Calculated properties

SevenNet-0 (machine-learned potential) gives SrCuCl4 (I4/mcm) a VRH shear modulus G of 11.34 GPa, an isotropic Young's modulus in the Voigt–Reuss–Hill (VRH) scheme of 30.64 GPa, a single-crystal elastic constant C11 of 49.06 GPa, a single-crystal elastic constant C12 of 24.30 GPa, a single-crystal elastic constant C13 of 24.40 GPa and a single-crystal elastic constant C33 of 66.02 GPa.
PET-OMat-S (machine-learned potential) gives LiH (lithium hydride) (No. 225) a VRH shear modulus G of 40.10 GPa, an isotropic Young's modulus in the Voigt–Reuss–Hill (VRH) scheme of 89.08 GPa, a single-crystal elastic constant C11 of 82.81 GPa, a single-crystal elastic constant C12 of 15.79 GPa, a single-crystal elastic constant C44 of 45.21 GPa and a Hill-averaged Poisson ratio of 0.111. Experimentally, it has a shear modulus of 35.6 GPa (polycrystal, 298 K, 7Li isotope, ultrasound), a Young's modulus of 79.3 GPa (polycrystal, 298 K, 7Li isotope, Voigt average of single-crystal constants, ultrasound), a C11 of 66.8 GPa (single crystal, 298 K, 7Li isotope, adiabatic), a C12 of 14.85 GPa (single crystal, 298 K, natural Li isotopes, adiabatic), a C44 of 46.37 GPa (single crystal, 298 K, 7Li isotope, adiabatic) and a Poisson's ratio of 0.08 (polycrystal, 298 K, 7Li isotope, ultrasound).
vdW-DF gives ZnTiF6 (Fm-3m) a VRH shear modulus G of 24.87 GPa, an isotropic Young's modulus in the Voigt–Reuss–Hill (VRH) scheme of 66.81 GPa, a single-crystal elastic constant C11 of 141.9 GPa, a single-crystal elastic constant C12 of 35.57 GPa and a single-crystal elastic constant C44 of 14.12 GPa.
PET-MAD-S 1.6 (machine-learned potential) gives Ta5Ir4Pd (P4/mmm) a VRH shear modulus G of 87.80 GPa, an isotropic Young's modulus in the Voigt–Reuss–Hill (VRH) scheme of 232.7 GPa, a single-crystal elastic constant C11 of 388.3 GPa, a single-crystal elastic constant C12 of 141.5 GPa, a single-crystal elastic constant C13 of 133.6 GPa and a single-crystal elastic constant C33 of 400.9 GPa.
vdW-DF-cx gives CsCdIrCl6 (No. 149) a VRH shear modulus G of 6.83 GPa, an isotropic Young's modulus in the Voigt–Reuss–Hill (VRH) scheme of 18.54 GPa, a single-crystal elastic constant C11 of 36.70 GPa, a single-crystal elastic constant C12 of 21.28 GPa and a single-crystal elastic constant C13 of 16.12 GPa.
PET-OMat-S (machine-learned potential) predicts that TaNbSe8 (No. 89) has a VRH shear modulus G of 33.42 GPa, an isotropic Young's modulus in the Voigt–Reuss–Hill (VRH) scheme of 82.20 GPa, a single-crystal elastic constant C11 of 101.6 GPa, a single-crystal elastic constant C12 of 27.64 GPa, a single-crystal elastic constant C13 of 17.20 GPa and a single-crystal elastic constant C33 of 130.2 GPa.
SevenNet-0 (machine-learned potential) predicts that Ca4Au4AsPBi2 (No. 156) has a VRH shear modulus G of 10.20 GPa, an isotropic Young's modulus in the Voigt–Reuss–Hill (VRH) scheme of 28.44 GPa, a single-crystal elastic constant C11 of 71.20 GPa, a single-crystal elastic constant C12 of 58.19 GPa, a single-crystal elastic constant C13 of 37.83 GPa and a single-crystal elastic constant C33 of 39.85 GPa.
PET-OMat-S (machine-learned potential) predicts that NbNi4Co (F-43m) has a VRH shear modulus G of 101.7 GPa, an isotropic Young's modulus in the Voigt–Reuss–Hill (VRH) scheme of 262.6 GPa, a single-crystal elastic constant C11 of 327.5 GPa, a single-crystal elastic constant C12 of 151.1 GPa, a single-crystal elastic constant C44 of 111.8 GPa and a Hill-averaged Poisson ratio of 0.291.
EAM (force field) gives Ni8PdAu3 (No. 187) a VRH shear modulus G of 20.54 GPa, an isotropic Young's modulus in the Voigt–Reuss–Hill (VRH) scheme of 58.67 GPa, a single-crystal elastic constant C11 of 195.7 GPa, a single-crystal elastic constant C12 of 161.7 GPa, a single-crystal elastic constant C13 of 59.17 GPa and a single-crystal elastic constant C33 of 277.8 GPa.
MACE-MPA-0 (machine-learned potential) gives NbRu2Al (No. 123) a VRH shear modulus G of 117.9 GPa, an isotropic Young's modulus in the Voigt–Reuss–Hill (VRH) scheme of 307.6 GPa, a single-crystal elastic constant C11 of 428.4 GPa, a single-crystal elastic constant C12 of 173.6 GPa, a single-crystal elastic constant C13 of 179.3 GPa and a single-crystal elastic constant C33 of 438.0 GPa.
MACE-MPA-0 (machine-learned potential) gives Co2PtNi9 (P4/mmm) a VRH shear modulus G of 102.6 GPa, an isotropic Young's modulus in the Voigt–Reuss–Hill (VRH) scheme of 266.8 GPa, a single-crystal elastic constant C11 of 313.4 GPa, a single-crystal elastic constant C12 of 176.4 GPa, a single-crystal elastic constant C13 of 176.6 GPa and a single-crystal elastic constant C33 of 311.2 GPa.
SevenNet-l3i5 (machine-learned potential) predicts that CaRhN (No. 131) has a VRH shear modulus G of 35.36 GPa, an isotropic Young's modulus in the Voigt–Reuss–Hill (VRH) scheme of 94.17 GPa, a single-crystal elastic constant C11 of 221.2 GPa, a single-crystal elastic constant C12 of 104.6 GPa, a single-crystal elastic constant C13 of 56.58 GPa and a single-crystal elastic constant C33 of 85.63 GPa.
PET-MAD-S 1.6 (machine-learned potential) gives NaIn3As2S2 (No. 115) a VRH shear modulus G of 16.00 GPa, an isotropic Young's modulus in the Voigt–Reuss–Hill (VRH) scheme of 42.86 GPa, a single-crystal elastic constant C11 of 81.13 GPa, a single-crystal elastic constant C12 of 19.94 GPa, a single-crystal elastic constant C13 of 35.02 GPa and a single-crystal elastic constant C33 of 58.39 GPa.
LDA+SOC predicts that KLaCl4 (No. 123) has a VRH shear modulus G of 16.24 GPa, an isotropic Young's modulus in the Voigt–Reuss–Hill (VRH) scheme of 42.39 GPa, a single-crystal elastic constant C11 of 70.04 GPa, a single-crystal elastic constant C12 of 38.11 GPa and a single-crystal elastic constant C13 of 18.84 GPa.
DFT (PBEsol) predicts that Rb2CdPbTe4 (No. 121) (at the lattice parameters of Rb2CdGeTe4) (remark: doubtful: the smearing may have much effect on the result) has a VRH shear modulus G of 7.06 GPa, an isotropic Young's modulus in the Voigt–Reuss–Hill (VRH) scheme of 19.03 GPa and a single-crystal elastic constant C44 of 3.29 GPa.
SevenNet-l3i5 (machine-learned potential) predicts that LaAu2InO4 (No. 12) has a VRH shear modulus G of 21.30 GPa, an isotropic Young's modulus in the Voigt–Reuss–Hill (VRH) scheme of 59.63 GPa, a Hill-averaged Poisson ratio of 0.400, a speed of sound (longitudinal, polycrystalline) of 3.916 km/s, a polycrystalline transverse sound velocity of 1.598 km/s and a Debye temperature from elastic constants of 206.6 K.
MACE-MPA-0 (machine-learned potential) gives Li5RuO4 (No. 12) a VRH shear modulus G of 37.57 GPa, an isotropic Young's modulus in the Voigt–Reuss–Hill (VRH) scheme of 96.50 GPa, a Hill-averaged Poisson ratio of 0.284, a speed of sound (longitudinal, polycrystalline) of 6.335 km/s, a polycrystalline transverse sound velocity of 3.477 km/s and a Debye temperature from elastic constants of 524.1 K.
PET-OMat-S (machine-learned potential) predicts that CoLi7 (No. 225) (remark: not the ground state) has a VRH shear modulus G of 6.87 GPa, an isotropic Young's modulus in the Voigt–Reuss–Hill (VRH) scheme of 18.16 GPa, a single-crystal elastic constant C11 of 20.73 GPa, a single-crystal elastic constant C12 of 15.01 GPa, a single-crystal elastic constant C44 of 12.19 GPa and a Hill-averaged Poisson ratio of 0.321.
SevenNet-l3i5 (machine-learned potential) predicts that V6WFe (No. 38) has a VRH shear modulus G of 48.34 GPa, an isotropic Young's modulus in the Voigt–Reuss–Hill (VRH) scheme of 134.0 GPa, a Hill-averaged Poisson ratio of 0.386, a speed of sound (longitudinal, polycrystalline) of 5.536 km/s, a polycrystalline transverse sound velocity of 2.387 km/s and a Debye temperature from elastic constants of 338.5 K.
SevenNet-0 (machine-learned potential) predicts that Li3PuO4 (No. 139) has a VRH shear modulus G of 63.50 GPa, an isotropic Young's modulus in the Voigt–Reuss–Hill (VRH) scheme of 157.1 GPa, a single-crystal elastic constant C11 of 236.9 GPa, a single-crystal elastic constant C12 of 30.08 GPa, a single-crystal elastic constant C13 of 52.23 GPa and a single-crystal elastic constant C33 of 160.6 GPa.
MACE-MPA-0 (machine-learned potential) gives Zr2CoNiSb2 (No. 115) a VRH shear modulus G of 89.41 GPa, an isotropic Young's modulus in the Voigt–Reuss–Hill (VRH) scheme of 227.3 GPa, a single-crystal elastic constant C11 of 283.3 GPa, a single-crystal elastic constant C12 of 118.6 GPa, a single-crystal elastic constant C13 of 96.69 GPa and a single-crystal elastic constant C33 of 300.1 GPa.
CHGNet 0.3.0 (machine-learned potential) predicts that Li2Ta2SeTe3 (P3m1) (at 4 GPa) has a VRH shear modulus G of 21.66 GPa, an isotropic Young's modulus in the Voigt–Reuss–Hill (VRH) scheme of 59.03 GPa, a single-crystal elastic constant C11 of 96.70 GPa, a single-crystal elastic constant C12 of 63.22 GPa, a single-crystal elastic constant C13 of 57.46 GPa and a single-crystal elastic constant C33 of 95.50 GPa.
PET-OMAD-S (machine-learned potential) gives Sc6PtS2 (No. 189) a VRH shear modulus G of 41.71 GPa, an isotropic Young's modulus in the Voigt–Reuss–Hill (VRH) scheme of 107.3 GPa, a single-crystal elastic constant C11 of 134.2 GPa, a single-crystal elastic constant C12 of 69.25 GPa, a single-crystal elastic constant C13 of 60.43 GPa and a single-crystal elastic constant C33 of 110.6 GPa.
MACE-MPA-0 (machine-learned potential) predicts that Ca2TiSnPN3 (No. 6) has a VRH shear modulus G of 46.47 GPa, an isotropic Young's modulus in the Voigt–Reuss–Hill (VRH) scheme of 119.6 GPa, a Hill-averaged Poisson ratio of 0.286, a speed of sound (longitudinal, polycrystalline) of 5.913 km/s, a polycrystalline transverse sound velocity of 3.235 km/s and a Debye temperature from elastic constants of 436.0 K.
PET-OMat-S (machine-learned potential) gives TiTa (No. 59) a VRH shear modulus G of 32.55 GPa, an isotropic Young's modulus in the Voigt–Reuss–Hill (VRH) scheme of 90.49 GPa, a Hill-averaged Poisson ratio of 0.390, a speed of sound (longitudinal, polycrystalline) of 4.109 km/s, a polycrystalline transverse sound velocity of 1.744 km/s and a Debye temperature from elastic constants of 225.0 K.
GFN1-xTB (tight binding) gives BAl3P3As (No. 156) a VRH shear modulus G of 36.15 GPa, an isotropic Young's modulus in the Voigt–Reuss–Hill (VRH) scheme of 94.91 GPa, a single-crystal elastic constant C11 of 131.7 GPa, a single-crystal elastic constant C12 of 66.61 GPa, a single-crystal elastic constant C13 of 45.70 GPa and a single-crystal elastic constant C33 of 182.8 GPa.
PET-OMat-S (machine-learned potential) predicts that Lu2ZnSi2 (Immm) has a VRH shear modulus G of 57.42 GPa, an isotropic Young's modulus in the Voigt–Reuss–Hill (VRH) scheme of 141.3 GPa, a Hill-averaged Poisson ratio of 0.231, a speed of sound (longitudinal, polycrystalline) of 4.476 km/s, a polycrystalline transverse sound velocity of 2.649 km/s and a Debye temperature from elastic constants of 326.6 K.
SevenNet-l3i5 (machine-learned potential) predicts that ZrMnRh2 (No. 123) has a VRH shear modulus G of 50.83 GPa, an isotropic Young's modulus in the Voigt–Reuss–Hill (VRH) scheme of 138.8 GPa, a Hill-averaged Poisson ratio of 0.366, a speed of sound (longitudinal, polycrystalline) of 5.104 km/s, a polycrystalline transverse sound velocity of 2.348 km/s and a Debye temperature from elastic constants of 313.6 K.
PET-OMat-S (machine-learned potential) gives Pt2Ga2Sn (No. 164) a VRH shear modulus G of 31.83 GPa, an isotropic Young's modulus in the Voigt–Reuss–Hill (VRH) scheme of 87.56 GPa, a single-crystal elastic constant C11 of 145.6 GPa, a single-crystal elastic constant C12 of 94.87 GPa, a single-crystal elastic constant C13 of 96.11 GPa and a single-crystal elastic constant C33 of 198.0 GPa.
GFN1-xTB (tight binding) gives Ge9C (No. 82) a VRH shear modulus G of 40.42 GPa, an isotropic Young's modulus in the Voigt–Reuss–Hill (VRH) scheme of 103.8 GPa, a single-crystal elastic constant C11 of 127.7 GPa, a single-crystal elastic constant C12 of 51.95 GPa, a single-crystal elastic constant C13 of 59.39 GPa and a single-crystal elastic constant C33 of 124.0 GPa.
r2SCAN meta-GGA gives chalcopyrite zinc germanium arsenide (No. 122) (at p = 0.5 GPa) a VRH shear modulus G of 44.99 GPa, an isotropic Young's modulus in the Voigt–Reuss–Hill (VRH) scheme of 112.1 GPa, a single-crystal elastic constant C11 of 114.7 GPa, a single-crystal elastic constant C12 of 52.31 GPa and a single-crystal elastic constant C13 of 53.23 GPa.
PET-OMAD-S (machine-learned potential) predicts that RbAgHgS2 (No. 119) has a VRH shear modulus G of 11.45 GPa, an isotropic Young's modulus in the Voigt–Reuss–Hill (VRH) scheme of 30.38 GPa, a single-crystal elastic constant C11 of 64.43 GPa, a single-crystal elastic constant C12 of 16.50 GPa, a single-crystal elastic constant C13 of 17.40 GPa and a single-crystal elastic constant C33 of 38.49 GPa.